Within BEEF-vdW, AlAs5B4InSb (space group Cm, No. 8) (remark: doubtful: it includes the strain energy of another functional's geometry) is found to have an energy of mixing from Al2B4SbAs5 and In2B4SbAs5 in the Cm structure of 45.13 meV/atom.